r2SCAN+rVV10 run on α-cristobalite SiO2(101) with a single-silanol density of 4.9 × 10^14 cm⁻², etch step (*NH)2(*O)SiF + HF(g) + HF(g) → (*NH)(*O)SiF2···*NH2 + HF(g) (HF adding across the Si-N back bond, with a second HF as the proton's relay; NH in place of two of the site's O neighbours), 1.63 nm² surface cell (remark: the saddle covers only a later part of the step) finished: Bader charge of the reacting Si atom at the transition state = 3.29 e, Bader charge of the reacting N atom at the transition state = -1.77 e